First-principles data

[an optimally tuned hybrid (PBE-based)] cubic diamond (C): calculated band gap indirectness (E_dir − Eg) from the optimally tuned hybrid = 1.71 eV, optimally tuned αSR = 29.2 %, spread Ω of the Wannier function used in the optimal tuning = 0.78 Å²
[an optimally tuned hybrid (PBE-based, with a spin-orbit correction)] Zr3SnO8 (I-42m): calculated band gap indirectness (E_dir − Eg) from the optimally tuned hybrid = 0.09 eV
[an optimally tuned hybrid (PBE-based, with a spin-orbit correction)] BiGaO3 (Pcca): calculated band gap indirectness (E_dir − Eg) from the optimally tuned hybrid = 0.05 eV
[an optimally tuned hybrid (PBE-based)] AlSiCN (Pmn21): calculated band gap indirectness (E_dir − Eg) from the optimally tuned hybrid = 0.77 eV, optimally tuned αSR = 26.8 %, spread Ω of the Wannier function used in the optimal tuning = 1.81 Å²